Calculations on gaseous GeHEt3⁺ (doublet, cation of: triethylgermane) with ωB97X-D3(BJ) yield a Hirshfeld charge of the germanium atom of 0.50 e, a Hirshfeld atomic charge of the terminal H on the Ge centre of -0.02 e, a least positive Hirshfeld charge on one ethyl ligand of 0.08 e, a most positive Hirshfeld charge on one ethyl ligand of 0.37 e, a Hirshfeld spin population ρ_spin(Ge) of 0.20 and a Hirshfeld spin population of the monatomic H ligand on the central Ge of 0.01.
With ωB97X-D3(BJ), we obtain for gaseous Ge(OEt)3⁺ (singlet, cation of: triethoxogermanium) a Hirshfeld charge of the germanium atom of 0.83 e and a Hirshfeld charge on each ethoxo ligand of 0.06 e.
With ωB97X-D3(BJ), we obtain for gaseous Ge(vinyl)3⁺ (singlet, cation of: trivinylgermanium) a Hirshfeld charge of the germanium atom of 0.63 e and a Hirshfeld charge on each vinyl ligand of 0.12 e.
Calculations on gaseous GeH(NH2)⁻ (doublet, anion of: amidohydridogermanium) with ωB97X-D3(BJ) yield a Hirshfeld charge of the germanium atom of -0.50 e, a Hirshfeld atomic charge of the terminal H on the Ge centre of -0.18 e, an amido ligand charge (Hirshfeld) of -0.32 e, a Hirshfeld spin population ρ_spin(Ge) of 0.86, a Hirshfeld spin population of the monatomic H ligand on the central Ge of 0.03 and a Hirshfeld spin density on the amido ligand of 0.10.
With ωB97X-D3(BJ), we obtain for gaseous Ge(OMe)2 (name: dimethoxogermanium) a Hirshfeld charge of the germanium atom of 0.40 e and a Hirshfeld q(OMe) per ligand of -0.20 e.
Calculations on gaseous GeFBr2 (name: dibromofluorogermyl radical) with ωB97X-D3(BJ) yield a Hirshfeld charge of the germanium atom of 0.40 e, a Hirshfeld charge of the fluorine atom of -0.23 e, a charge on each bromine atom by Hirshfeld partitioning of -0.09 e, a Hirshfeld spin population ρ_spin(Ge) of 0.57, a Hirshfeld spin population ρ_spin(F) of 0.07 and an unpaired spin population on each bromine from Hirshfeld analysis of 0.18.
With ωB97X-D3(BJ), we obtain for gaseous GeCpMe3⁺ (doublet, cation of: (cyclopentadienyl)trimethylgermane) a Hirshfeld charge of the germanium atom of 0.47 e, a q_Hirshfeld(Cp) of 0.58 e, a Hirshfeld charge q(CH3) of each methyl ligand of -0.01 e, a Hirshfeld spin population ρ_spin(Ge) of 0.01, a Hirshfeld spin population ρ_s(Cp) of 0.98 and a Hirshfeld spin population ρ_spin of each coordinated methyl group of 0.
Calculations on gaseous GeClBr (name: bromochlorogermylene) with ωB97X-D3(BJ) yield a Hirshfeld charge of the germanium atom of 0.35 e, a Hirshfeld charge of the chlorine atom of -0.18 e and a Hirshfeld charge of the bromine atom of -0.17 e.
With ωB97X-D3(BJ), we obtain for gaseous GeMe(OMe)⁻ (doublet, anion of: methoxo(methyl)germanium) a Hirshfeld charge of the germanium atom of -0.28 e, a Hirshfeld partial charge on the methyl (Me) ligand of -0.30 e, a methoxy group Hirshfeld charge q(OMe) of -0.42 e, a Hirshfeld spin population ρ_spin(Ge) of 0.82, an integrated Hirshfeld spin density on the methyl group of 0.09 and a Hirshfeld spin population on the methoxy ligand of 0.10.
Calculations on gaseous Ge(CH2tBu)Cl3 (name: trichloro(neopentyl)germane) with ωB97X-D3(BJ) yield a Hirshfeld charge of the germanium atom of 0.42 e, a Hirshfeld charge on the neopentyl ligand of 0.01 e, a lowest Cl Hirshfeld atomic charge of -0.15 e and a maximum Hirshfeld partial charge among the Cl atoms of -0.13 e.
With ωB97X-D3(BJ), we obtain for gaseous GeMe2(SiH3)⁻ (singlet, anion of: dimethyl(silyl)germanium) a Hirshfeld charge of the germanium atom of -0.19 e, a Hirshfeld charge q(CH3) of each methyl ligand of -0.25 e and a Hirshfeld group charge q(silyl) of -0.32 e.
Calculations on gaseous GeCp(OH)⁺ (doublet, rearranged, cation of: (cyclopentadienyl)(hydroxo)germanium) with ωB97X-D3(BJ) yield a Hirshfeld charge of the germanium atom of 0.56 e and a Hirshfeld spin population ρ_spin(Ge) of 0.02.